{"formula": "amorphous SiO2 with 4.1 OH per nm²", "case": "C atom (in a molecule with no bond to the surface; bonded to 3 H and Si; one of 3 alike) of intact adsorbed SiMe3Cl, coverage 0.69 per nm²", "xc": "HSE06 ΔSCF on r2SCAN+rVV10 geometries", "remark": "not checked against measurements; one small patch, and a learned potential made the glass; the surface is metastable, as it has a lower form", "C 1s core-electron binding energy shift (ΔCEBE) from the C site with 3 H and one Si as bonded neighbours in an isolated SiMe3Cl molecule [eV]": -0.66}
{"formula": "hydroxyl-terminated α-Al2O3(0001) at a bridging OH coverage of 15.3 nm⁻²", "case": "C atom (bonded to 2 H, C and Al; one of 3 alike) of intact adsorbed AlEt3, 0.73 nm⁻² coverage", "xc": "HSE06 ΔSCF on r2SCAN+rVV10 geometries", "remark": "not checked against measurements", "C 1s CLS (ref. C bonded to 2 H, C and Al in AlEt3 gas) [eV]": -1.83}
{"formula": "clean Ru(0001)", "case": "C atom (in C6H5S; bonded to H and 2 C, and to Ru of the surface; C-C 1.43 to 1.44 Å, C-surface Ru 2.55 Å; one of 2 alike) of reacted PhSH (split into C6H5S (on Ru) and H (on Ru)), 0.99 nm⁻² coverage", "xc": "r2SCAN ΔSCF on r2SCAN+rVV10 geometries", "remark": "not checked against measurements; other products may be lower", "core-level C 1s binding-energy shift (relative to C bonded to H and 2 C in gaseous PhSH, 1.39 and 1.39 Å from its heavy neighbours, after adding the adsorbate-free surface's work function) [eV]": -0.54, "initial-state part of the C 1s shift (relative to C bonded to H and 2 C in gaseous PhSH, 1.39 and 1.39 Å from its heavy neighbours, after adding the adsorbate-free surface's work function) [eV]": 2.30, "final-state (screening) part of the C 1s shift (relative to C bonded to H and 2 C in gaseous PhSH, 1.39 and 1.39 Å from its heavy neighbours, after adding the adsorbate-free surface's work function) [eV]": -2.84}
{"formula": "hydrogen-passivated Si0.5Ge0.5(100)-2×1 surface (one H on each dimer atom)", "case": "C atom (in C4H10Al; bonded to 2 H, C and Al; one of 2 alike) of reacted AlEt3 (split into C4H10Al (on Ge) and C2H5 (on Si)), 0.82 nm⁻² coverage", "xc": "PBEsol ΔSCF on r2SCAN+rVV10 geometries", "remark": "not checked against measurements; one random arrangement of the alloy; other products may be lower", "C 1s CLS (ref. C bonded to 2 H, C and Al in AlEt3 gas) [eV]": -0.97}
{"formula": "bare, unpassivated amorphous InGaZnO4", "case": "C atom (bonded to 2 H and C, and to O of the surface) of intact adsorbed C2H4, 0.86 nm⁻² coverage", "xc": "r2SCAN ΔSCF on r2SCAN+rVV10 geometries", "remark": "not checked against measurements; one small patch, and a learned potential made the glass; a bond of the surface opens", "C 1s binding energy shift relative to C bonded to 2 H and C in gas-phase C2H4 [eV]": 0.76, "C 1s BE shift due to initial-state effects (ref. C bound to 2 H and C in C2H4 vapour) [eV]": 2.00, "C 1s BE shift due to final-state effects (ref. C bound to 2 H and C in C2H4 vapour) [eV]": -1.24}
{"formula": "bare m-HfO2(-111) surface", "case": "C atom (in C5HF6O2; bonded to H and 2 C) of reacted hexafluoroacetylacetone (enol) (split into C5HF6O2 (on Hf) and H (on O)), 0.76 nm⁻² coverage", "xc": "r2SCAN ΔSCF on r2SCAN+rVV10 geometries", "remark": "not checked against measurements; other products may be lower", "chemical shift ΔE_b of the C 1s binding energy relative to the C site bonded to H and 2 C in gas-phase hfacH [eV]": -1.45, "initial-state part of the C 1s shift (relative to C bonded to H and 2 C in gaseous Hhfac) [eV]": -0.13, "final-state (screening) part of the C 1s shift (relative to C bonded to H and 2 C in gaseous Hhfac) [eV]": -1.32}
{"formula": "clean Co(0001)", "case": "C atom (in CH3; bonded to 3 H, and to 3 Co of the surface; one of 2 alike) of reacted Pt(MeCp)Me3 (split into C7H10Pt (on Co) and 2 × CH3 (on Co)), 1.19 nm⁻² coverage", "xc": "RPBE ΔSCF on r2SCAN+rVV10 geometries", "remark": "not checked against measurements; other products may be lower", "ΔE_B(C 1s) relative to C bound to 3 H and Pt in Pt(MeCp)Me3 vapor, vacuum-referenced by adding the adsorbate-free surface's work function [eV]": -0.79}
{"formula": "β-Si3N4", "sg": "P63/m", "case": "C on Si's site next to P on Si's site, charge +1, atom: C with 3 N at 1.38 to 1.41 Å, part of the defect", "xc": "r2SCAN ΔSCF", "remark": "such values missed their lab check", "C 1s core-level binding energy shift relative to substitutional C on the Si site in charge state 0 [eV]": -0.06, "initial-state contribution to the C 1s core-level shift relative to substitutional C on the Si site in charge state 0 [eV]": 0.14, "final-state contribution to the C 1s core-level shift relative to C on the Si site in charge state 0 [eV]": -0.20}